DFT results

H interstitial near the nitrided SiO2/4H-SiC interface on the polar (0001) and (000-1) faces (4.7 Å into the 4H-SiC from interface 2, the C face, (000-1), of 4H-SiC against nitrided SiO2, bonded to 1 C at charge +1, bonded to 4 Si at charge -1) was studied in TASK (remark: one site in one model; a metastable level in HSE06; the same calculation in HSE06 missed its lab check), where its ε(+1/0) − E_VBM, 4H-SiC equals 2.18 eV.